Computed values

HSE06 gives hexagonal Sc2SeTe in P63/mmc, hexagonal a calculated E_g of 0.0 eV.